Calculations on CuGa3P2Se2 (P-4m2) (temperature: 300, bands: hse06, carriers: electrons, doping: 19) with AMSET (r²SCAN's bands fitted to HSE06's, with spin-orbit coupling) yield an n-type carrier mobility at 300 K computed with AMSET of 1120 cm²/(V s), an AMSET-calculated n-type mobility at 300 K along the axis with the second-highest mobility of 1165 cm²/(V s), a relative contribution of polar optical phonons to electron scattering in the pure crystal at 300 K of 93 %, a Fröhlich scattering rate for electrons in the pristine material at 300 K of 8.8 per ps, an AMSET-calculated mobility at 300 K for an electron concentration of 10¹⁹ cm⁻³ of 538 cm²/(V s) and an electrical conductivity at an electron concentration of 10¹⁹ cm⁻³ and 300 K (AMSET) of 862 S/cm.

With AMSET (r²SCAN's bands fitted to HSE06's, without spin-orbit coupling), we obtain for BaAgSeF (P4/nmm) (temperature: 300, bands: hse06, carriers: electrons, doping: 19) an n-type carrier mobility at 300 K computed with AMSET of 36 cm²/(V s), an AMSET-calculated n-type mobility at 300 K along the axis with the second-highest mobility of 40 cm²/(V s), a relative contribution of polar optical phonons to electron scattering in the pure crystal at 300 K of 100 %, a Fröhlich scattering rate for electrons in the pristine material at 300 K of 142.5 per ps, an AMSET-calculated mobility at 300 K for an electron concentration of 10¹⁹ cm⁻³ of 84 cm²/(V s) and an electrical conductivity at an electron concentration of 10¹⁹ cm⁻³ and 300 K (AMSET) of 135 S/cm.

With AMSET without the carriers' screening of phonons (r²SCAN's bands fitted to HSE06's, with spin-orbit coupling), we obtain for ordered CdSe0.5S0.5 (I-42d) (temperature: 300, bands: hse06, carriers: electrons, doping: 19) an n-type carrier mobility at 300 K computed with AMSET of 320 cm²/(V s), an AMSET-calculated n-type mobility at 300 K along the axis with the second-highest mobility of 309 cm²/(V s), a relative contribution of polar optical phonons to electron scattering in the pure crystal at 300 K of 93 %, a Fröhlich scattering rate for electrons in the pristine material at 300 K of 34.8 per ps, an AMSET-calculated mobility at 300 K for an electron concentration of 10¹⁹ cm⁻³ of 167 cm²/(V s) and an electrical conductivity at an electron concentration of 10¹⁹ cm⁻³ and 300 K (AMSET) of 267 S/cm.

With AMSET without the carriers' screening of phonons (r²SCAN's bands fitted to HSE06's, with spin-orbit coupling), we obtain for stannite-type Cu2CdSiTe4 an n-type carrier mobility at 300 K computed with AMSET of 410 cm²/(V s), a (S²σ)_max (n-type, T = 300 K, AMSET) of 16.6 μW/(cm K²), a S (AMSET, ne = 10¹⁹ cm⁻³, T = 300 K) of -209 μV K⁻¹, a maximum figure of merit zT under electron doping at 300 K using an assumed lattice thermal conductivity of 0.39, an AMSET-calculated n-type mobility at 300 K along the axis with the second-highest mobility of 433 cm²/(V s) and a Fröhlich scattering rate for electrons in the pristine material at 300 K of 15.0 per ps.

With AMSET without the carriers' screening of phonons (r²SCAN's bands fitted to HSE06's, with spin-orbit coupling), we obtain for GeSe2 (germanium(IV) selenide) (Fdd2) an n-type carrier mobility at 300 K computed with AMSET of 10 cm²/(V s), a (S²σ)_max (n-type, T = 300 K, AMSET) of 6.9 μW/(cm K²), a S (AMSET, ne = 10¹⁹ cm⁻³, T = 300 K) of -420 μV K⁻¹, a maximum figure of merit zT under electron doping at 300 K using an assumed lattice thermal conductivity of 0.18, an AMSET-calculated n-type mobility at 300 K along the axis with the second-highest mobility of 11 cm²/(V s) and a Fröhlich scattering rate for electrons in the pristine material at 300 K of 98.8 per ps. In the lab, GeSe2 (amorphous) shows an electron mobility of 0.14 cm²/(V s) (298 K, drift mobility, at 10^3 V/cm, dispersive transport, time-of-flight).